According to DFT-r2SCAN, MgTiN2 (space group R-3m) has a CBM effective mass of 0.49 m_e.
At the DFT-r2SCAN level, Li2ZnMo2N4 (space group P63mc) shows a crystallographic density Dx of 6.54 g cm⁻³, a decomposition energy ΔEd (compound minus competing phases) of 10 meV per atom and a cohesive energy of 4.51 eV/atom.
According to PBEsol, for the best-conducting or the mean polarisation, Dy3Sc2S6 (space group C2/m) (wavelength: 555, thickness: 200) has an energy ħω_pl of the lowest plasma resonance (highest-conductivity or mean polarisation) of 1.98 eV.
At the DFT-HSE06 level, demicheleite-(Cl) (BiSCl) shows a calculated energy gap of 2.59 eV. In experiments on BiSCl (Pnma), the band gap is 1.89 eV (SbSI type).
At the r²SCAN+rVV10 level, Na2S (space group R3m) (remark: without LO-TO splitting) shows a highest Γ-point phonon frequency of 267 1/cm.
At the DFT-r2SCAN level, TlTaBr5Cl3 (space group P1) shows a formation energy from the elements of -1.04 eV/atom.
At the DFT-PBEsol level, KCO2(NO3) (space group Amm2) shows a calculated smallest direct gap of 3.24 eV.
According to DFT-r2SCAN, β-ZrNBr has a high-frequency dielectric constant of 5.65.
At the DFT-PBEsol level, NaGeBr3 (space group R3c) shows a formation energy from the elements of -0.95 eV/atom.
According to r²SCAN, from the Fermi surface, MgCoGe (space group Pnma) has a ⟨ωp⟩ of 3.35 eV.
At the DFT-r2SCAN level, ScO(OH) (space group Cmc21) (remark: without LO-TO splitting) shows a highest Γ-point phonon frequency of 3353 1/cm.
According to DFT-r2SCAN, BaRh6P4 (space group P-6m2) has a magnetic moment per atom of 0.00 μB per atom.
According to r²SCAN+rVV10, from the optical spectrum, CaSbBr (space group P4/nmm) has a ħω_p (Drude) of 5.51 eV.
At the DFT-HSE06 level, Tl2MgHfS4 (space group I-42m) shows a calculated energy gap of 1.91 eV.
At the a learned potential, quasi-harmonic to first order, on a structure that the potential relaxed and DFT didn't level, Ni4BeB4 (space group P-4m2) shows a direction-averaged linear CTE at 300 K (MLIP) of 9.7 10⁻⁶/K, an average coefficient of linear thermal expansion between 300 and 1000 K from a machine-learned interatomic potential of 11.6 10⁻⁶/K, a mean Grüneisen constant at 300 K using a machine-learned force field of 1.70, a thermal pressure coefficient αK_T at 300 K (MLIP) of 6.46 MPa/K, an αa(300 K) from a machine-learned interatomic potential of 7.1 10⁻⁶/K and a b-axis CTE at 300 K (ML potential) of 7.1 10⁻⁶/K.
At the r²SCAN+rVV10 level, Cs2Hg3PbBi4 (space group P4mm) shows an energy width of the hyperbolic regime of 0.85 eV, a C*ab of 4, a CIELAB L* of 69, a CIE a* of 4, a b* (yellowness/blueness) of 1 and a lowest principal plasma energy of 0.63 eV.
According to r²SCAN+rVV10, SrHfZrSnO6 (space group R3) has a crystallographic density Dx of 6.78 g cm⁻³ and a cohesive energy of 6.70 eV/atom.
According to DFT-r2SCAN, SrTe (space group P63/mmc) has a V/N of 38.2 Å3/atom.
At the DD-r²SCANH with spin-orbit coupling level, Cs2ZrF6 (space group P-3m1) shows a difference between the lowest direct and fundamental band gaps (E_dir − Eg) in DD-r2SCANH of 0.00 eV.
According to DFT-r2SCAN, BaIr2P2 (space group I4/mmm) has a fraction of incident solar radiation absorbed by a flat surface of 56 %, a plasmonic FOM (−Re ε/Im ε) at 633 nm of 0.00, a reflectance R at λ = 633 nm of 38 %, a visible light transmission (VLT) at 10 nm film thickness of 40 %, a ΔR between polarizations at 633 nm of 2 points and a ratio of the second-largest to the largest principal plasma energy of 1.
At the DFT-PBEsol level, BaCo2Ta8Se8 (space group P42/m) shows a crystallographic density Dx of 6.25 g cm⁻³ and a Fermi-level density of states of 0.71 per eV per atom.
At the an optimally tuned hybrid (PBE-based) level, SrCd2P2 (space group P-3m1) shows a SR exact-exchange weight from optimal tuning of 19.4 % and a quadratic spread of the Wannier function used to tune the functional of 3.88 Å².
At the anisotropic Eliashberg theory in PBEsol level, Au4PbSb3 (space group Imm2) shows an anisotropic Eliashberg Tc of 0.9 K.
According to DFT-HSE06, InF (space group Pbcm) has a calculated smallest direct gap of 1.65 eV.